compound	space group	theory	remark	result
trigonal Co2OS	P3m1, trigonal	DFT (PBEsol)	-	near-Fermi-level density of states (DOS, window half-width ≈ 0.2 eV) 0.875 states/eV per atom; ⟨vF⟩ 2.457 10⁵ m/s; spin polarization P close to the Fermi level 3.95 %; maximum local spin moment 1.650 μ_B
hexagonal CaCdSn	P-62m, hexagonal	DFT (r2SCAN)	doubtful: it includes the strain energy of another functional's geometry	formation energy per atom -0.54 eV/atom
trigonal Cd3Mg3SeTe5	P3m1, trigonal	HSE06@PBE	-	calculated Eg 1.85 eV
trigonal MgO2Zn	P3m1, trigonal	MACE-MPA-0+D3(BJ) (machine-learned potential)	-	formation energy per atom -2.21 eV/atom